* hydroxylated monoclinic HfO2(-111), with 2.3 terminal OH and 2.3 bridging OH per nm², surface Hf atom (bonded to 6 O, and to O of the adsorbate; 1.6 Å below the adsorbate-free surface's top heavy atom) beside the adsorbed product of the step O-AlMeCl* + H2O → O-AlCl(OH)* + CH4 (earlier: AlMe2Cl monomer binds at O-H and loses Me as CH4), coverage 0.76 per nm²: PBEsol ΔSCF on r2SCAN+rVV10 geometries (remark: its lab check passed, but had no case like this; the product may have lower forms; less sure for a transition metal in a compound) core-level Hf 4f7/2 binding-energy shift (relative to the substrate's own line) 0.21 eV